DFT results

At the transition-state theory with Eckart tunneling on ωB97M-V//ωB97X-D3(BJ) level, the gas-phase ligand exchange Ti(N(CH3)2)4 + Al(CH3)3 → Ti(N(CH3)2)3(CH3) + Al(N(CH3)2)(CH3)2 (remark: not checked against measurements; overstated, as the saddle lies below the reactants) shows a decadic logarithm of the reaction rate constant in cm³ per molecule per second at 100 °C in the high-pressure limit of -16.5, a decadic logarithm of the reaction rate constant in cm³ per molecule per second at 200 °C in the high-pressure limit of -16.3, a decadic logarithm of the reaction rate constant in cm³ per molecule per second at 300 °C in the high-pressure limit of -16.2 and a decadic logarithm of the reaction rate constant in cm³ per molecule per second at 400 °C in the high-pressure limit of -16.0.
At the B2GP-PLYP-D3(BJ)//ωB97X-D3(BJ) level, the gas-phase dissociative ionization e⁻ + CrO(OH) → CrO + OH⁺ + 2 e⁻ (remark: not checked against measurements; spin-contaminated) shows a reaction threshold energy from thermochemistry at 0 K of 17.94 eV.
At the ωB97M-V//ωB97X-D3(BJ) level, the gas-phase dissociation BH2(NHMe)⁺ → BH(NHMe)⁺ + H (remark: not checked against measurements) shows a dissociation energy at 0 K of 1.33 eV.
According to PBEsol on HSE06 geometries, the Fe_Si defect in 4H-SiC (4H host, h site of the Si sublattice, -1 charge state, spin-5/2, near-C3v symmetry) has a net spin magnetization summed over all C sites of 1.04 electrons, a net spin magnetization summed over all Fe sites of 3.54 electrons and a net spin magnetization summed over all Si sites of 0.42 electrons.
According to HSE06 on r2SCAN geometries, an In atom (with a share of the trapped electrons; neighbours O at 2.09, 2.15 and 2.18 Å; nearest metal Zn at 2.79 Å; 1.62 Å from the defect) at an O vacancy (charge 0; the missing O was bonded to 1 In, 1 Ga and 1 Zn; nearest metals In at 1.6 Å, Ga at 1.7 Å, Zn at 1.8 Å, In at 3.7 Å and Zn at 4.0 Å) in InGaZnO4 in a low-density amorphous state at 4.75 g/cm³ (remark: such values missed their lab check, which had only other elements; a learned potential made the glass; the sign means little, as η is near 1) has a C_Q(¹¹⁵In) of -377 MHz and an electric-field-gradient (EFG) asymmetry η of 0.96.
At the ωB97M-V//r2SCAN+rVV10 level, the reaction HfCl4 → HfCl3* + Cl* on bare amorphous HfO2 substrate (cell footprint 1.19 nm²) (remark: r2SCAN+rVV10 missed its lab check on barriers; an unconfirmed saddle; one patch of a glass that a learned potential made; other bonds change too; the adsorbed molecule has a nearly broken bond) shows an activation energy from the adsorbed state of 0.03 eV.
At the PBE0-D3(BJ)/SMD//B3LYP-D4 with no outer waters level, the aqueous equilibrium [MoO2(OH)2(H2O)] + C6H6O2 ⇌ [MoO2(C6H5O2)(OH)(H2O)] + H2O (ligand, in any protonation state: catecholate) (remark: not checked against measurements, and ωB97M-V/SMD's mean absolute error on binding constants is 8.1 log units) shows a log10(Keq) at T = 25 °C of 0.1.
At the ωB97M-V//ωB97X-D3(BJ) level, the gas-phase dissociation AsOBr3⁺ → AsOBr2 + Br⁺ (remark: not checked against measurements) shows a dissociation energy at 0 K of 3.70 eV.
According to B2GP-PLYP-D3(BJ)//ωB97X-D3(BJ), gaseous MoCl3(PMe3) (name: trichloro(trimethylphosphine)molybdenum) (remark: not checked against measurements; a ground state's spin is unsure) has a VIE of 6.95 eV, an adiabatic ionisation energy of 6.41 eV, an electron affinity at the fixed neutral geometry of 1.11 eV and an EA (adiabatic) of 2.09 eV.
At the CCSD(T)//PBE0-D3(BJ) level, the gas-phase reaction BCl2(NEt2) → BCl(NEt2) + Cl (remark: not checked against measurements) shows a bond dissociation energy at 298 K (as an enthalpy) of 498.4 kJ/mol.
According to r2SCAN-D4//ωB97X-D3(BJ), the reaction P(O)H2(g) + e⁻ → PH2⁻(g) + O(g) (remark: not checked against measurements) has a reaction threshold energy from thermochemistry at 0 K of 3.63 eV.
According to r²SCAN, an O atom (bonded to 3 Ga; 2.75 Å from the defect) at an O vacancy holding two H (charge +2; as one H on metal and a hydroxyl; the missing O was bonded to 1 Ga and 3 Zn; nearest metals Ga at 1.7 Å, Zn at 2.1 Å, Zn at 2.2 Å, Zn at 2.7 Å and Ga at 3.0 Å) in amorphous indium gallium zinc oxide with an atomic ratio of In:Ga:Zn = 1:3:2 (remark: such values missed their lab check; a learned potential made the glass; includes a lasting rearrangement of the glass) has a C_Q(¹⁷O) of 5.12 MHz and an electric-field-gradient (EFG) asymmetry η of 0.40.
At the r²SCAN level, the N_O defect in a-In-Ga-Zn-O with a cation ratio of In:Ga:Zn = 3:1:1 (charge +1, as N bonded to an O, with O bonded to In at 2.10 Å, Zn at 2.13 Å, In at 2.25 Å, and N bonded to Ga at 1.92 Å, Zn at 2.11 Å, In at 2.26 Å) (remark: a learned potential made the glass) shows a bond length d(O-N) of 1.520 Å, a highest harmonic vibrational frequency of the defect atoms (host fixed) of 821 cm-1, a q_Bader of that O of -0.91 e and a q_Bader of that N of -0.92 e.
According to HSE06 on r2SCAN geometries, shear displacement of 1/6[11-2] across the (111) slip plane in ZnSe (F-43m, no. 216) (glide set, electron-doped to 10×10²⁰ e⁻/cm³) (remark: not checked against measurements) has a γus (normal relaxation only) of 698 mJ/m² and a γ-surface energy at the full slip vector, atoms relaxed only perpendicular to the slip plane of 24.8 mJ/m².
At the rev-vdW-DF2 level, the elementary step SiFI2* + * → SiI2* + F* on NbSi2(10-12) with Si termination shows a F–Si distance in the transition state, breaking bond of 2.16 Å, a modulus of the imaginary harmonic frequency of the transition structure on a rigid slab of 153 cm-1, a Bader charge on the adsorbate in the transition state (net) of -0.83 e and a ΔZPE‡ (forward) of -0.03 eV.
At the PBEsol + non-self-consistent spin-orbit coupling on rescaled r2SCAN geometries level, a freestanding [2-1-10]-oriented nanowire, 0.47 nm in diameter, of Pd2Si (P-62m, no. 189) (modeled as a periodic Pd5Si3 cell of 8 atoms) (remark: partly reconstructed from the ideal cut; functionals differ widely on its moments) shows a N(EF) of 0.817 states/(eV atom).
According to harmonic transition-state theory on r2SCAN+rVV10//rev-vdW-DF2, the reaction cyclo[C(CHCH3)CHCHCHCH]* → cyclo[C(CH)CHCHCHCH]* + CH3* on Ni-terminated δ-Ni2Si(100) (axes b < a < c) (remark: the same calculation in rev-vdW-DF2 missed its lab check on barriers) has a 200 °C forward rate constant, log10(k/s⁻¹) of -3.2, a 300 °C forward rate constant, log10(k/s⁻¹) of -0.3, a 400 °C forward rate constant, log10(k/s⁻¹) of 1.7, a log10(k_rev/s⁻¹) at 300 °C, per site at unit coverages of 4.3 and a log10 of the reactive sticking coefficient at 300 °C of 0.0.
At the ωB97M-V//ωB97X-D3(BJ) level, the gas-phase dissociation SnMe2(CF3)⁻ → SnMe2⁻ + CF3 (remark: not checked against measurements) shows a dissociation energy at 0 K of 3.42 eV.
According to RPBE//rev-vdW-DF2, the reaction CCCC* → 2 C2* on Si-terminated MnP-type RhSi(011) (axes b < a < c) has an activation energy from the adsorbed reactant of 2.31 eV.
At the RPBE level, Ir_n (n = 3) on O-precovered Ru(0001) (¼ ML O in hcp hollows, 2×2 periodicity) (minimum-energy geometry found, adsorbate–surface reaction allowed) (remark: the same calculation in r2SCAN+rVV10 missed its lab check; it reacts with the surface, and a lower structure may well be missing) shows a per-atom dissociation energy of the supported cluster into isolated adatoms of 1.18 eV, an E_f/atom, referenced to the bulk metal of 1.16 eV and a per-atom atomization energy of the supported cluster, to free atoms and the bare surface of 5.37 eV.
According to DD-RSH-CAM, the As_O defect in polar orthorhombic ZrO2 (substitutional site 4a, first coordination shell 3 × Zr and 1 × O, average site-to-neighbour distance 2.23 Å) (remark: a further charge may be stable; this method missed its lab check) has a highest stable defect charge state of 5 e and a lower end of the stable charge-state range of -1 e.
According to ωB97M-V/SMD//B3LYP-D4, the second transition state in the aqueous oxidation of the Si-Sn bond of Si(OH)3-SnH3 (a cluster model of SiGeSn) by HO2⁻ (3 further explicit waters, etchant at 1 mol/L, multistep oxidation; at this point: Sn-O forms, Si-Sn breaks, O-O breaks and H transfer) has a Wiberg bond order (WBO) of the silicon–tin bond to the leaving group of 0.53, an IAO charge on the central Si atom of 1.68 e and an intrinsic atomic orbital (IAO) charge of the departing tin of 0.17 e.
According to rev-vdW-DF2, the splitting of surface-bound Al(CH3CH(CH2)CH3)Br into adsorbed Al(CH3CH(CH2)CH3) and one bromine adatom on an Al3Ta(110) slab terminated by aluminum (remark: this method puts whole depositions too far uphill) has a reaction energy for separately adsorbed reactants and products of 0.38 eV.
According to ωB97M(2) with measured sublimation enthalpies and rev-vdW-DF2's formation energy of the solid, the reaction Sc(MeCp)3(g) + 9/4 [AlH(CH3)2]2(g) → Al3Sc(s) + 3/2 Al(CH3)3(g) + 3 cyclo[C(CH2)CHCHCHCH](g) + 3/2 H2(g) + 9/2 CH4(g) (remark: the same calculation in ωB97M-V missed its lab check) has a heat of reaction at 298 K (ΔH) of 4.32 eV.